DFT results

GGA-PBEsol run on hydroxylated (0001) surface of α-Al2O3 at a bridging OH coverage of 15.3 nm⁻², band of the Si-O stretch of O bonded to two Al and Si (mixed with the skeletal bend at Si bonded to three C and O; one mode per cell) at the reacting site after the step O-H* + SiMe3(NMe2) → O-SiMe3* + HNMe2, 1.4 nm² cell (remark: such values missed their lab check in r2SCAN+rVV10; the product may have lower forms) finished: harmonic frequency = 883 cm^-1
transition-state theory on CCSD(T)//PBE0-D3(BJ) run on gas-phase reaction Ga(NHtBu)3 → Ga(NH2)(NHtBu)2 + Me2C=CH2 (remark: not checked against measurements) finished: log10 k_uni (s⁻¹) in the high-pressure limit at 200 °C = -17.4, log10 k_uni (s⁻¹) in the high-pressure limit at 300 °C = -12.1, log10 k_uni (s⁻¹) in the high-pressure limit at 400 °C = -8.3
r²SCAN run on one additional H atom incorporated in an amorphous TiSi matrix, in one cell, at the highest saddle of the easiest endless path, with nearby atoms Si 1.71, Ti 1.73, Ti 1.74 Å away (remark: a learned potential made the glass) finished: imaginary vibrational frequency of H in the fixed host (lowest of three modes) = 880 cm⁻¹, frequency of the second-lowest of the three hydrogen vibrational modes with the host held fixed = 1191 cm^-1, wavenumber of the highest of three localised hydrogen modes in a rigid host = 2052 cm^-1
CCSD(T)//ωB97X-D3(BJ) run on HfF(NH2) + F⁺ + 2e⁻ channel in the electron ionization of gas-phase HfF2(NH2) (remark: not checked against measurements; the spin-orbit correction may lower a closed shell slightly too much) finished: reaction threshold energy from thermochemistry at 0 K = 23.93 eV
harmonic transition-state theory on r²SCAN+rVV10//rev-vdW-DF2 run on the reaction Ru(C2H5)Cp(CO)* → Ru(C2H5)(CO)* + (Cp)* on Ru(10-11) (remark: the same calculation in rev-vdW-DF2 missed its lab check on barriers; the barrier may be far too high, as the path may not begin at the reactant's lowest pose; the path may not begin at the reactant's pose) finished: log10 of the site-normalized backward rate constant in s⁻¹ at unit coverages, 300 °C = 0.1
ωB97M-V//ωB97X-D3(BJ) run on gas-phase dissociation Ta(O)Me3⁻ → Ta(O)Me2 + CH3⁻ (remark: not checked against measurements) finished: ΔE_diss(0 K) = 3.71 eV
PBEsol + Boltzmann transport with a constant relaxation time run on LiMgPdSb in F-43m, r2SCAN structure (remark: the same calculation in r2SCAN missed its lab check on Hall coefficients for a constant mean free path; the lattice has imaginary phonons at 295 K in one or more functionals) finished: low-field Hall coefficient R0 at T = 295 K = 11.6 ×10⁻¹⁰ m³/C
r²SCAN with half a core hole run on In2O3 in the amorphous phase, O atom (neighbours In at 2.02 Å (which has 5 O), In at 2.15 Å (6 O), In at 2.17 Å (5 O)), defect-free, quenched sample 2, 1 eV broadening, energy scale calibrated to ZnO's measured peak (remark: not checked against measurements; a learned potential made the glass) finished: oxygen K-edge photoabsorption cross section at peak 1 of 3 = 1.20 Mb, σ_abs at O K-edge peak 2 of 3 = 0.68 Mb, O K-edge NEXAFS cross section at the 3rd of 3 maxima = 0.64 Mb
ωB97X-D3(BJ) run on gaseous SiMe(OH)2⁻, singlet, anion of: dihydroxo(methyl)silicon finished: net Hirshfeld charge on the Si atom = -0.15 e, total Hirshfeld charge of the methyl group = -0.27 e, Hirshfeld charge per hydroxo ligand = -0.29 e
r²SCAN+rVV10 run on Ge(100)-(2×1), with one H on each dimer atom, gain peak (mostly the antisymmetric deformation of CH3 bonded to N) in the infrared difference spectrum (after less before, reacting groups only, field normal to the surface, 20 cm-1 line width) of the step Ge-H* + Hf(NMe2)4 → Ge-Hf(NMe2)3* + HNMe2, 1.3 nm² cell (remark: the product may have lower forms) finished: harmonic frequency = 1506 cm^-1
ωB97M-V//r²SCAN+rVV10 run on a-SiO2 with a surface OH coverage of 4.1 per nm², reaction O-H* + Hf(OiPr)4 → O-Hf(OiPr)3* + iPrOH (Hf(OiPr)4 = tetraisopropoxohafnium) at a full inhibitor layer of bis(dimethylamino)dimethylsilane (bound by SiMe2(NMe2)2 + H* → SiC4H12N* + C2H7N; 2.1 per nm²), 1.45 nm² cell (remark: not checked against measurements; an unconfirmed saddle; one patch of a glass that a learned potential made; the slab has a lower form) finished: transition-state energy referenced to the reactants at infinite separation = -0.49 eV, activation barrier from the adsorbed state = 0.76 eV, ΔETS, inhibited minus uninhibited surface, each at its best site = 0.77 eV
r²SCAN+rVV10 run on structurally rearranged, initially clean (001) face of monoclinic HfO2 that has adsorbed 8.5 HF molecules per square nanometer, reaction HF(g) → HF(surface, split or whole), 1.05 nm² cell (remark: not checked against measurements; a rebuilt layer, which a real surface needn't reach) finished: mean differential reaction energy over the range from zero to this coverage = -2.02 eV, coverage-averaged reaction energy, 5.7 nm⁻² → this coverage = -1.50 eV
r²SCAN run on rutile germanium oxide in P42/mnm, As-on-Ge substitution, in its lowest form at each charge (remark: not checked against measurements) finished: lowest eigenvalue of the elastic dipole tensor in charge state -1, with the Fermi level at the VBM (positive for lattice expansion) = 11.3 eV, middle of the three eigenvalues of the elastic dipole P, charge state q = -1, Fermi level pinned at the VBM, P > 0 for expansion = 20.3 eV, highest principal component of the elastic dipole tensor, P_max (charge state -1, Fermi level at the valence band maximum, positive for expansion of the host) = 22.9 eV
r²SCAN+rVV10 run on TiN (100), bare, reaction RuCp2 → C10H9Ru* + H* (by C-H scission, with the H going to the surface's N; RuCp2 = bis(cyclopentadienyl)ruthenium) at a full inhibitor layer of ethanol (bound by EtOH → C2H5O* + ½ H2; 6.7 per nm²), 1.78 nm² cell (remark: not checked against measurements; from a constrained structure, not a true saddle) finished: transition-state energy referenced to the reactants at infinite separation = 3.62 eV, activation barrier from the adsorbed state = 4.12 eV, ΔETS, inhibited minus uninhibited surface, each at its best site = 3.38 eV
ωB97M-V/C-PCM//B3LYP-D4 run on aqueous cleavage of the Si-O bond of Si(CH3)3-OSi(OH)3 (a cluster model of a silylated oxide or low-k film) by HF with H3PO4, 3 further explicit waters, etchant at 1 mol/L, its parts already together, direct path with no adduct (remark: this method missed its lab check; the change with temperature is unreliable) finished: log10 of the pseudo-first-order Eyring rate constant per bond in s⁻¹ at 80 °C and 1 mol/L preassociated etchant = -4.0, log10 of the pseudo-first-order Eyring rate constant per bond in s⁻¹ at 160 °C and 1 mol/L preassociated etchant = -2.8
harmonic transition-state theory on RPBE//rev-vdW-DF2 run on surface reaction CHNCH_ads → HCN_ads + CH_ads at the Al/Co-terminated (110) surface of CoAl finished: log₁₀ of the forward rate constant kf (s⁻¹) at 200 °C = 9.8, log₁₀ of the forward rate constant kf (s⁻¹) at 300 °C = 10.5, log₁₀ of the forward rate constant kf (s⁻¹) at 400 °C = 11.0, log10 of the site-normalized backward rate constant in s⁻¹ at unit coverages, 300 °C = -2.2
HSE06 on r²SCAN geometries run on amorphous In-Zn mixed oxide with a molar In-to-Zn ratio of 1:1, O atom (bonded to 2 In and 2 Zn; 2.97 Å from the defect) at an O vacancy holding two H (charge 0; as two H on metals; the missing O was bonded to 3 In and 1 Zn; nearest metals Zn at 1.9 Å, In at 2.1 Å, In at 2.2 Å, In at 2.7 Å and Zn at 3.2 Å) (remark: such values missed their lab check; a learned potential made the glass) finished: ¹⁷O NMR quadrupolar coupling parameter C_Q = -1.87 MHz
RPBE//rev-vdW-DF2 run on surface reaction CH3C(CH)NC(CH3)(O)O_ads → CH3C(CH)N_ads + CH3C(O)O_ads over Cu(111) finished: activation energy from the adsorbed reactant = 0.31 eV
r²SCAN+rVV10 run on InGaZnO4 glass, reaction In-O + H2O → In-OH + H-O of one molecule with one In-O bond, at one 2.13 Å bond picked for a low transition state, with the attacked In bonded to 5 O, and the leaving O to 1 Ga and 2 In at angles of 94° and 120° to the bond (remark: not checked against measurements; a learned potential made the glass; other bonds change too; the search is unsure in glasses with a metal) finished: reactant complex energy with respect to the isolated molecule and the empty glass = -0.82 eV
r²SCAN+SOC + Boltzmann transport with a constant mean free path run on LaIr2Si2 in P4/nmm, r2SCAN structure (remark: the same calculation in r2SCAN missed its lab check; so anisotropic that a polycrystal's value can lie far from the mean) finished: initial slope dρ_H/dB of the ordinary Hall resistivity for B ∥ a at 295 K (negative if electron-like) = 2.06 ×10⁻¹⁰ m³/C, low-field ordinary Hall coefficient RH at 295 K for B ∥ c = 0.483 ×10⁻¹⁰ m³/C, ordinary Hall effect (OHE) coefficient averaged over orientations at 295 K (weak field, negative for electrons) = 1.53 ×10⁻¹⁰ m³/C
B2GP-PLYP-D3(BJ)//ωB97X-D3(BJ) run on gas-phase dissociation HfEt(NMe2)2 → HfEt(NMe2) + NMe2 (remark: not checked against measurements; the spin-orbit correction may lower a closed shell slightly too much) finished: bond dissociation energy (BDE) at 0 K = 3.88 eV
r²SCAN + T-matrix and Boltzmann transport run on wurtzite gallium(III) nitride in P63mc, Fe-on-Ga substitution, charge +1, 4 unpaired electrons, no free-carrier scattering, 1e20 defects/cm³, averaged over directions (remark: this method missed its lab check on dopants that give free carriers; leaves out scattering by the defect's spin or reorientation; sensitive to a small gap between the defect's levels) finished: LTC at 300 K with the defect modelled solely by its mass difference ΔM = 222 W/(m·K)
scalar-relativistic r²SCAN run on an isolated pair of neutral Ag and Re atoms, lowest electronic state found finished: E(HOMO) at a distance of 0.9 Å = -4.44 eV, E(HOMO) at a distance of 1 Å = -4.58 eV, E(HOMO) at a distance of 1.1 Å = -4.41 eV, E(HOMO) at a distance of 1.2 Å = -4.48 eV, E(HOMO) at a distance of 1.3 Å = -4.29 eV, E(HOMO) at a distance of 1.4 Å = -4.56 eV
r²SCAN+rVV10 run on hydrogenated amorphous silicon carbide (SiC:H) with 42% H (modelled as Si40C44H60), reaction Si-H + NH3 → Si-NH2 + H2 of one molecule with one Si-H bond, at one 1.48 Å bond picked as typical, with the attacked Si bonded to 1 H, 1 C and 2 Si, and the leaving H to 1 Si, in the product (remark: the glass is a bond-switching model) finished: QTAIM charge of the attacked Si center = 1.23 e, atoms-in-molecules (AIM) net charge of the molecule's nitrogen = -1.60 e